Simulation summary

crystal  space group  case  method  mean electron effective mass [m_e]
Ga2AlB2P5  R3m, rhombohedral  ε = +2% along [0001], all other strain components zero  PBEsol  0.37